Computed values

When MoTa (Fd3̄m, #227) is calculated with PET-OMat-S (machine-learned potential), the Hill-averaged shear modulus GH is 63.24 GPa, the Young's modulus (Voigt–Reuss–Hill average) is 173.3 GPa, the C11 is 316.1 GPa, the C12 is 175.4 GPa, the C44 is 58.90 GPa and the Poisson's ratio (Voigt–Reuss–Hill average) is 0.370.
We ran vdW-DF-cx on PbMg₆O₈ (Fm3̄m, #225) and found that its Hill-averaged shear modulus GH is 86.37 GPa, its Young's modulus (Voigt–Reuss–Hill average) is 209.0 GPa, its C11 is 207.6 GPa, its C12 is 76.44 GPa and its C44 is 103.9 GPa.
When Ga₇NP₆ (R3m, #160) is calculated with MACE-MPA-0 (machine-learned potential), the Hill-averaged shear modulus GH is 37.81 GPa, the Young's modulus (Voigt–Reuss–Hill average) is 97.93 GPa, the C11 is 129.9 GPa, the C12 is 58.29 GPa, the C13 is 46.40 GPa and the C33 is 155.1 GPa.
When Cr4Zn2CAs (P-3m1) is calculated with PET-OMat-S (machine-learned potential), the Hill-averaged shear modulus GH is 63.89 GPa, the Young's modulus (Voigt–Reuss–Hill average) is 171.2 GPa, the C11 is 236.5 GPa, the C12 is 134.8 GPa, the C13 is 144.1 GPa and the C33 is 299.1 GPa.
When Co₂W₅CrMo₄ (C2/m, #12) (using the Mo₄Mn₅CrCo₂ cell parameters) is calculated with PET-OMat-S (machine-learned potential), the Hill-averaged shear modulus GH is 159.9 GPa, the Young's modulus (Voigt–Reuss–Hill average) is 440.8 GPa, the Poisson's ratio (Voigt–Reuss–Hill average) is 0.379, the speed of sound (longitudinal, polycrystalline) is 7.029 km s⁻¹, the polycrystalline shear wave velocity is 3.107 km s⁻¹ and the Debye temperature from elastic constants is 452.2 K.
We ran MACE-MPA-0 (machine-learned potential) on Pt₂NiCo (P6̄m2, #187) and found that its Hill-averaged shear modulus GH is 80.14 GPa, its Young's modulus (Voigt–Reuss–Hill average) is 214.2 GPa, its C11 is 361.4 GPa, its C12 is 186.7 GPa, its C13 is 141.6 GPa and its C33 is 318.5 GPa.
We ran r2SCAN on InAlCu₂O₄ (R3̄m, #166) (using the Cu₂InGaO₄ cell parameters) and found that its Hill-averaged shear modulus GH is 49.25 GPa, its Young's modulus (Voigt–Reuss–Hill average) is 131.6 GPa, its C11 is 177.5 GPa, its C12 is 79.77 GPa and its C13 is 91.16 GPa.
When Sc₃LaAs₄Se₄ (Pm, #6) is calculated with MACE-MPA-0 (machine-learned potential), the Hill-averaged shear modulus GH is 33.19 GPa, the Young's modulus (Voigt–Reuss–Hill average) is 85.52 GPa, the Poisson's ratio (Voigt–Reuss–Hill average) is 0.288, the speed of sound (longitudinal, polycrystalline) is 4.430 km s⁻¹, the polycrystalline shear wave velocity is 2.416 km s⁻¹ and the Debye temperature from elastic constants is 287.9 K.